Calculated properties

Calculations on clean p(2×2) Ge(100) with tilted (buckled) surface dimers and adsorbed SiF4 (coverage 0.78 × 10¹⁴ cm⁻², molecular state) with r2SCAN+rVV10 yield a nearest nonbonded approach of adsorbate F to surface Ge of 3.34 Å and a largest Si-F bond length change, adsorbed minus free molecule of 0.005 Å.